DFT results

1. a-In–Ga–Zn–O with cation ratio In:Ga:Zn = 3:1:1, O atom (neighbours In at 2.05 Å (which has 5 O), In at 2.25 Å (5 O), In at 2.27 Å (5 O), In at 2.32 Å (6 O)), pristine, quenched model 1, 1 eV broadening, energies calibrated against the measured ZnO peak: r2SCAN with half a core hole (remark: such values missed their lab check; a learned potential made the glass) O K-edge absorption threshold (taken at a cross-section of 0.25 Mb) 531.35 eV, intensity-weighted mean energy of the O K-edge absorption (528–548 eV) 538.22 eV, 1st peak energy in O K-XANES (of 3 peaks) 533.6 eV, absorption peak position E$_{peak}$ at the O K edge (peak 2 of 3) 537.9 eV, E$_{peak}$ (O K-edge absorption, peak 3 of 3) 545.7 eV
2. amorphous Si3N4 with 4.3 NH2 and 4.3 NH per nm², (ethylcyclopentadienyl)(pyrrolyl)ruthenium adsorbed, 1.16 nm² cell: transition-state theory on ωB97M-V//r2SCAN+rVV10 (remark: not checked against measurements; one patch of a glass that a learned potential made; the slab has a lower form) molecular desorption activation energy from the local Arrhenius slope at 250 °C 0.94 eV, lg(k$_{des}$/s⁻¹), molecular desorption, T = 150 °C 6.7, lg(k$_{des}$/s⁻¹), molecular desorption, T = 250 °C 8.9, lg(k$_{des}$/s⁻¹), molecular desorption, T = 350 °C 10.3, lg(k$_{des}$/s⁻¹), molecular desorption, T = 450 °C 11.3